compound & space group & system & theory & length of the slip vector, b [angstrom] \\
\hline
zinc telluride (ZnTe) & F-43m & γ-line for a rigid shift of 1/2[1-10] on the (111) plane, shuffle set, n = 2×10²⁰ cm⁻³ & DFT-r2SCAN & 4.324 \\